DD-RSH-CAM run on wurtzite CdS in P6₃mc, Pd-for-Cd substitution finished: E_ZPL (hole capture, initial charge -1) = 1.88 eV, lattice relaxation energy for hole capture by the -1 charge state = 0.48 eV, mean energy of the phonons coupled to hole capture by a centre of charge -1 = 24 meV, classical activation barrier to radiationless hole capture at a centre of charge -1 = 1.03 eV, PL peak position for radiative hole capture by the -1 charge state = 1.40 eV, emission FWHM at room temperature for hole capture in charge state -1 = 0.38 eV